DFT results

formula & symmetry & case & functional & remark & result & observed \\
\hline
Cd2HgZn3Se6 & P3m1 & - & HSE06 & - & calculated band gap 1.22 eV & - \\
tin(II) oxide & Pca2_1 & at 2 GPa & HISS & - & calculated smallest direct gap 3.059 eV & SnO (P4/nmm) at ambient pressure: smallest direct gap 2.5 eV \\
YNiZn4 & P-6m2 & - & SCAN & - & density of states within about 0.2 eV of the Fermi level 0.526 states/eV per atom & - \\
GaAlNP & R3m & at 6 GPa & r2SCAN & - & lattice constant a 3.456 Å; lattice constant c 17.16 Å; density 3.978 g/cm³; mean distance to the nearest neighbour 2.006 Å; shortest distance from N to its first shell of neighbours 1.859 Å; longest distance from N to its first shell of neighbours 2.076 Å & - \\
Co2AgSi2 & P4/mbm & - & MACE-MPA-0 (machine-learned potential) & - & bulk modulus 193 GPa & - \\
TiWZn4 & P4/mmm & - & MACE-MPA-0 (machine-learned potential) & doubtful: it relaxed to a cell whose proportions differ from the given one's by over 8% & bulk modulus 137 GPa & - \\
V3TaN & Pm-3m & - & SG4 & without LO-TO splitting & top optical phonon 655 cm⁻¹ & - \\
Zn9Li & P4/mmm & - & SOGGA & - & volume 14.0 Å³ per atom & - \\